First-principles data

a search for surface states (r2SCAN) gives Zn3BeS4 (I-42m) (remark: may differ on a face or cut of like energy) a computed energy depth to which empty surface states extend into the bandgap of 0.01 eV, a computed in-gap extent of occupied surface states above the bulk VBM of 0.04 eV and a computed combined extension of occupied and unoccupied surface states into the gap of 0.05 eV.

DFT (r2SCAN) gives ZnNaGe (P-6m2, no. 187) a net magnetic moment μ of 0.0 Bohr magnetons per atom.